HSEsol gives Cu₇TlO₄ [P2/m] a calculated bandgap of 1.22 eV.

PET-MAD-S 1.6 (machine-learned potential) gives AlGaBP₃ [P3m1] a bulk elastic modulus of 98 GPa.